Task: estimate the an optimally tuned hybrid (PBE-based, with a spin-orbit correction) result for AsTeS<sub>2</sub> (P1).
Answer: excess of the minimum direct energy gap over E<sub>g</sub> as predicted by the optimally tuned hybrid 0.21 eV